DFT results

| Crystal | Symmetry | System | Functional | Remark | Result |
|---|---|---|---|---|---|
| wurtzite gallium nitride | - | Fe_i, defect conc. 1E20/cm3, q = +2, 4 unpaired e⁻, directional avg., excl. free-carrier scattering | r2SCAN + T-matrix and Boltzmann transport | this method missed its lab check on dopants that give free carriers; the defect's scattering is probably a little low; leaves out scattering by the defect's spin or reorientation | kL (T = 200 K) 131 W m-1 K-1; kL (T = 400 K) 71.8 W m-1 K-1; kL (T = 600 K) 53.0 W m-1 K-1 |
| the reaction Ru(CO)5* → Ru(CO)4* + CO* on Al-terminated RuAl(100) precovered with 6.2 CO per nm² | - | 1.61 nm² cell | rev-vdW-DF2 | this method missed its lab check on clean surfaces' barriers | reaction barrier measured from the adsorbed reactant 0.32 eV; difference in gas-referenced transition-state energy between the covered and clean surfaces (covered − clean) 0.03 eV |
| amorphous indium gallium zinc oxide (In:Ga:Zn = 3:1:2 in atomic ratio) with interstitial hydrogen | - | realization no. 7 of the 168-atom cell | HSE06 (relaxed in HSE06) + transition-state theory with r2SCAN prefactors | a learned potential made the glass; the activation energy is too high, to judge by measurements | base-10 logarithm of the defect diffusivity in cm²/s at 100 °C in the +1 charge state -18.2; base-10 logarithm of the defect diffusivity in cm²/s at 200 °C in the +1 charge state -14.5; base-10 logarithm of the defect diffusivity in cm²/s at 300 °C in the +1 charge state -12.1; base-10 logarithm of the defect diffusivity in cm²/s at 400 °C in the +1 charge state -10.4 |
| NH3 adsorbed on Ir(211) precovered with 12.8 F per nm² | - | 1.09 nm² cell | rev-vdW-DF2 | this method missed its lab check on clean surfaces; the layer rearranges into a higher form than its reference, and a lower one may exist | surface binding energy of the adsorbate, Eb (negative if bound) -2.25 eV; E_ads − E_ads(clean surface), positive if weaker -0.79 eV |
| In-Ga-Zn oxide (amorphous, 1:3:2 metal atomic ratio) | - | hydroxyl's O at interstitial H (charge +1) | r2SCAN ΔSCF | a learned potential made the glass; some sites include a lasting rearrangement of the glass | 1σ scatter in ΔEB(O 1s) over 35 sites 0.43 eV |
| surface-bound Hf(CH3NCH2) on (210)-oriented HfSi (silicon termination, axial lengths b < c < a) | - | - | rev-vdW-DF2 | - | shortest Hf–Si bond length between adsorbate and surface 2.57 Å; shortest adsorbate-surface Hf-Hf bond length 3.06 Å; shortest C–Hf bond length between adsorbate and surface 2.46 Å; shortest H–Hf bond length between adsorbate and surface 2.33 Å; intra-adsorbate Hf–C bond length 2.30 Å; longest C-H bond length in the adsorbate 1.13 Å |
| ordered Mg0.25Zn0.75Se | P-43m | Ti_i, ordered alloy, chemical potentials referenced to the elemental phases | rev-vdW-DF2 with HSE06 band edges | a lower state may be missing; not checked against measurements | energy of defect formation with the Fermi level at the gap centre 1.26 eV; preferred defect charge q with the electron chemical potential at mid-gap 2 e |
| hexagonal boron nitride | - | Al_B, at the measured lattice, charge -1, spin 1/2, about Cs symmetry, nucleus: B with 3 N at 1.44 to 1.45 Å, 2.53 Å from the atom with the most spin, mean of 2 alike | PBEsol on HSE06 geometries | this charge is never the stable one | ¹¹B Fermi contact term A_iso -0.35 MHz; ¹¹B anisotropic hyperfine constant b (A∥ = a + 2b) 1.71 MHz; nuclear quadrupole coupling constant of ¹¹B 3.33 MHz; net unpaired spin inside the atomic Voronoi polyhedron 0.027 electrons |
| bare W(110) | - | one impact of a neutral 75 eV Ar atom, incident along the normal, aimed at a point 0.1 Å from the middle of the widest gap between the top atoms, on a line that passes 1.57 Å from W at the top and 1.73 Å from W at the top, slab at 0 K, at the moment of the greatest force on the projectile | r2SCAN molecular dynamics | one trajectory, not a mean | net force on the projectile 156.7 eV/Å; separation between the projectile and its nearest W neighbour 1.32 Å; projectile depth coordinate measured from the host's highest atom (positive into the solid) 1.05 Å; projectile's kinetic energy 7.11 eV |
| reaction AlCl* → Al* + Cl* on Al/Cu-terminated η2-CuAl(001) (axes b < c < a) | - | - | optB88-vdW//rev-vdW-DF2 | the same calculation in rev-vdW-DF2 missed its lab check | reaction barrier measured from the adsorbed reactant 0.29 eV; ETS relative to the gas-phase reactant -1.62 eV |
| bare θ-TaN(0001), ending in Ta | - | N atom (in C4H12NSi; bonded to 2 C and Si, and to Ta of the surface) of reacted SiMe3(NMe2) (split into C4H12NSi (on Ta), CH2 (on Ta) and H (on Ta)), coverage 1.12 per nm² | r2SCAN+rVV10 | the surface is metastable, as it has a lower form; other products may be lower | smallest bonded N–C distance 1.47 Å; largest bond length d(N–C) 1.48 Å; interatomic distance between bonded N and Si atoms 1.84 Å; adsorbate–surface N–Ta bond length 2.34 Å; height relative to the topmost heavy atom of the surface before adsorption 2.4 Å |
| interstitial Cr in amorphous Si3N4 | - | q = +1, EF = Eg/2 above the VBM, average of the lowest-energy sites of all cells | HSE06 on r2SCAN geometries | not checked against measurements; a learned potential made the glass; the guest binds to a flaw of the glass in some cells; the glass settled further in some cells | solution energy (atomic Cr reference) -2.17 eV |
| aqueous Si-Si bond oxidation by H2O2 with added NH3 in the SiF3-SiH3 cluster used to model silicon | - | 3 more explicit waters, c(etchant) = 1 mol/L, etchant preassembled, oxidation in multiple steps | LC-ωPBE-D3(BJ)/SMD//B3LYP-D4 | this method missed its lab check; the change with temperature is unreliable; a deeper minimum may come first, from which it would be higher | log10(k_Eyring/s⁻¹) per bond at 80 °C with 1 mol/L pre-associated etchant 4.5 |
| a-HfO2/a-InGaZnO4 stack | - | O atom (bonded to 1 In at 2.07 Å, 1 Hf at 2.07 Å and 2 Zn at 2.18 to 2.25 Å; bonded to the added Hf; 2.5 Å into the amorphous InGaZnO4 from the interface) at Hf on Ga's site with added H (charge +2; 2.3 Å into the amorphous InGaZnO4 from the interface) in a stack | r2SCAN ΔSCF on HSE06 geometries | atoms' shifts narrowly missed their lab check; one small model of the interface; includes a wider rearrangement of the stack | O 1s chemical shift from the average binding energy in the bulk-like region of the amorphous InGaZnO4 in the absence of the defect 0.08 eV |
| the reaction Ni(CH2CHCH2)2* → Ni(CH2CHCH2)(CH2CHCH)* + H* on Ni/Si-terminated NiSi(111) precovered with 5.2 Cl per nm² | - | 1.16 nm² cell | rev-vdW-DF2 | this method missed its lab check on clean surfaces' barriers; the layer rearranges into a higher form than its reference, and a lower one may exist; the barrier may be too high, as the path starts above the reactants' lowest state; the search may have missed a lower arrangement of the layer | reaction barrier measured from the adsorbed reactant 1.22 eV |
| (La, V) co-doped rutile TiO2 with 1 La and 1 V on Ti sites in 16 formula units | - | lowest-energy config. found, stress = 0, SG P1, ideal rutile axes, a ≤ b | LDA | the same calculation in r2SCAN+rVV10 missed its lab check; the rutile cell is partly reconstructed; the rutile cell can't hold a distortion that may lower it; the cell is polar, so this may be a frozen ferroelectric's response; undoped rutile TiO2 comes out much too soft | soft-mode wavenumber along a 148 cm⁻¹; frequency of the soft mode polarized along b 96 cm⁻¹; ω_soft (E ∥ c) 74 cm⁻¹; proportion of the ionic dielectric response along a arising from the soft phonon 0.41; soft-mode share of the b-axis lattice permittivity 0.14; soft-mode fraction of the ionic dielectric constant along c 0.11 |
| uncoated NiAl(110) substrate | - | ordered monolayer of the carboxylic acid C11H5F17O2 (R-COOH → RCOO* + ½ H2, R = 1H,1H,2H,2H-perfluorodecyl) | rev-vdW-DF2 | not checked against measurements; a small difference, which magnifies errors | reaction energy ΔEr per molecule inserted into the monolayer (from 2.47 to 2.89 molecules/nm², negative if downhill) -2.4 eV; reaction energy ΔEr per molecule inserted into the monolayer (from 2.89 to 3.46 molecules/nm², negative if downhill) -2.2 eV |
| interstitial phosphorus just below the niobium (110) surface | - | P areal density 1.6 nm⁻², energetically preferred site between 2.15 and 4.3 Å deep | rev-vdW-DF2 | this method missed its lab check on pure metals | absorption energy of P relative to PH3(g) − 3/2 H2(g) (negative = exothermic) -0.18 eV; relative energy (on-surface phosphorus taken as zero) 2.07 eV |
| WS2 | P63/mmc | 2H polytype, in tension along [0001], other stresses relaxed | r2SCAN+rVV10 | - | volume change at 1% tensile strain 0.9 %; volume change at 2.5% tensile strain 2.4 %; volume change at 5% tensile strain 4.8 %; volume change at 7.5% tensile strain 7.2 %; volume change at 8.8% tensile strain 8.5 %; volume change at 10% tensile strain 9.7 % |
| monoclinic gallium oxide | - | Al_Ga–v_O pair, Ga site: 6-fold O coordination, mean distance 2.00 Å, O site: 4-fold Ga coordination, mean distance 2.01 Å, net moment 0 μB (q = +2) and 1 μB (q = +1), metastable geometry for q = +1 | HISS | one charge is never the lowest (negative U); it has rearranged away from the named sites; the pair isn't bound at some charges; the host also self-traps holes; such barriers missed their lab check, and real ones can be far lower | classical h⁺ capture barrier (CCD curve crossing, q_initial = +1) 2.11 eV |
| the gas-phase protolysis HfCl4 + (CH3)2NNH2 → Hf(CH3N(CH3)NH)Cl3 + HCl | - | - | transition-state theory with Eckart tunneling on PW6B95-D3(BJ)//ωB97X-D3(BJ) | the same calculation in ωB97M-V missed its lab check on rates | log₁₀[k∞(100 °C)/(cm³ molec⁻¹ s⁻¹)] -16.9; log₁₀[k∞(200 °C)/(cm³ molec⁻¹ s⁻¹)] -16.5; log₁₀[k∞(300 °C)/(cm³ molec⁻¹ s⁻¹)] -16.1; log₁₀[k∞(400 °C)/(cm³ molec⁻¹ s⁻¹)] -15.9 |
| rutile GeO2 | P42/mnm | Ga on Ge's site next to N on O's site, in its lowest form at each charge | HSE06 | depends on the cell's size; not checked against measurements | lowest of the three principal elastic dipole components, charge +4, Fermi level pinned to the VBM (positive = lattice dilation) 18.8 eV; middle eigenvalue of the elastic dipole tensor, charge state +4, EF at the valence band maximum (positive for lattice expansion) 25.3 eV; highest elastic dipole principal value for the defect with charge +4, Fermi level at the top of the valence band (expansion positive) 37.6 eV |
| hydrogenated amorphous SiC with 42 atomic percent hydrogen (simulated as Si40C44H60) | - | reaction Si-H + H2S → Si-SH + H2 of one molecule with one Si-H bond, at one 1.49 Å bond picked for a low product, with the attacked Si bonded to 1 H and 3 C, and the leaving H to 1 Si, in the product | r2SCAN+rVV10 | the glass is a bond-switching model | distance between the attacked Si and the S of the molecule 2.17 Å |
| the transition state of the gas-phase protolysis WH(O)F3 + H2 → WH2(O)F2 + HF | - | singlet path | ωB97X-V | - | r_W–F (breaking bond) 2.15 Å; Mayer bond index of the breaking W···F bond 0.45; breaking-bond distance r(H–H) 0.97 Å; Mayer bond order of the scissile H–H bond 0.43; forming W–H bond length 1.90 Å; Mayer bond order (MBO) of the W–H bond being formed 0.49 |
| exit-channel complex of the gas-phase silylation Zr(N(CH3)2)4 + Si2H6 ⟶ Zr(N(CH3)2)3(SiH3) + SiH3N(CH3)2 | - | total electron spin 0 | PW6B95-D3(BJ)//ωB97X-D3(BJ) | not checked against measurements | enthalpy relative to the separated reactants at 298 K -15.0 kJ mol⁻¹ |
| a-GaZnO (Ga:Zn = 1:5) | - | O atom (bonded to 1 Ga and 3 Zn; 3.88 Å from the defect) at interstitial H (charge -1; as a hydroxyl; nearest metals Zn at 2.3 Å, Zn at 2.4 Å, Zn at 2.5 Å, Ga at 2.5 Å and Zn at 2.7 Å) | r2SCAN | such values missed their lab check; a learned potential made the glass; metals trap two of the electrons, and in HSE06 such forms are almost never as stable as charge +1; includes a lasting rearrangement of the glass | ¹⁷O quadrupole coupling C_Q (eQV_zz/h) -1.55 MHz; η (EFG) 0.69 |
| In-Ga-Zn oxide (amorphous, 2:1:3 metal atomic ratio) | - | O atom (neighbours Ga at 1.81 Å (which has 4 O), Zn at 2.05 Å (4 O), In at 2.16 Å (6 O)), quenched sample no. 5, free of defects | r2SCAN | not checked against measurements; a learned potential made the glass | O 1s BE shift (initial state only) vs. mean O BE of the defect-free film -0.13 eV |
| fluorinated α-Al2O3 (0001) surface with an F coverage of 10.2 nm⁻² | - | top Al atom (originally bonded to 3 F and 3 O) carrying 2 NH3, reconstructed surface, 1.37 nm² cell | r2SCAN+rVV10 | a state may be metastable; the surface has many rebuilt forms, and lower ones may exist | outward atomic displacement of Al 0.17 Å |
| molybdenum | Im-3m | random substitution of molybdenum by zirconium, 6.0 defects per 100 lattice sites | PBEsol | - | ρ 10.3 g cm⁻³; (V − V_perfect)/V_perfect at equal number of lattice sites (uncertainty ≥ 0.5 pp) 1.8 % |
| a-GaZnO (Ga:Zn = 5:1) | - | O atom (of a hydroxyl; neighbours Ga at 1.92 Å (which has 4 O), Ga at 1.95 Å (5 O); H at 0.993 Å; 0.99 Å from the defect) at interstitial H (charge +1; as a hydroxyl; nearest metals Ga at 2.3 Å, Ga at 2.4 Å, Ga at 2.7 Å, Ga at 2.9 Å and Ga at 3.0 Å), 1 eV line broadening, absolute energy scale set by the measured peak of ZnO | LAK with a full core hole on r2SCAN geometries | such values missed their lab check; a learned potential made the glass | O K-edge absorption onset at a cross section of 0.25 Mb 534.23 eV; centre of gravity of the oxygen K-edge X-ray absorption spectrum over 528–548 eV 539.60 eV; 1st peak energy in O K-XANES (of 2 peaks) 536.0 eV; energy of the 2nd of 2 peaks in the O K-edge XANES 538.4 eV |
| monoclinic hafnium oxide | P21/c | Si_Hf–Si_Hf pair, net spin moment: 1 μB for charge -1, 0 μB for charge -2 | HSE06 | one charge is never the lowest (negative U); the host also self-traps holes; such values missed their lab check | free-to-bound emission linewidth at 0 K (hole capture in charge state -2) 0.60 eV |
| Ga(OH)2(H2O)-PH2 + H2O2 reaction in water (Ga–P bond oxidation, cluster model of GaP) | - | 1 extra explicit H2O, 1 M etchant, multistep oxidation | PBE0-D3(BJ)/SMD//B3LYP-D4 | this method missed its lab check; the change with temperature is unreliable; B3LYP-D4 and ωB97M-V disagree, so the saddle may be misplaced; the metal has fewer neighbors than in many solids, so may react far more easily than its film; the metal may hold too few waters; ωB97M-V's barriers on metals are below measured ones | log10 k (Eyring, per bond, k in s⁻¹, 80 °C, 1 M etchant) -0.9 |